manganese aluminum boride MAB phase, Cr replacing Al, 1 of 5 replaced
functional: DFT-PBEsol
electronic DOS in a window of about ±0.4 eV centered on the Fermi energy: 0.681 states/eV per atom
spin polarization ratio near the Fermi energy: 26.54 %
total spin magnetic moment of the cell: 6.943 μB
largest single-site spin moment (m_max): 1.809 μB

K4HgP2(11-20) surface (R-3m, #166), 5.6 Å thick
functional: DFT-PBEsol
ionization energy: 2.14 eV